Computed values

Compound; Space group; Functional; ⟨V_Bader⟩(K) [Å3]; ⟨V_Bader⟩(Pu) [Å3]; ⟨V_Bader⟩(Se) [Å3]; ⟨V_Bader⟩(O) [Å3]
K2O14Pu3Se2; P-1, no. 2; r2SCAN+U; 20.1; 14.0; 18.5; 16.1